Computed values

compound  method  remark  ΔE_seg (reference: most stable solute site in bulk Al, negative = segregation favored) [eV]
Ga grain-boundary diffusion in fcc Al along the Σ5 (210)[001] symmetric tilt boundary  r2SCAN  this method missed its lab check  -0.28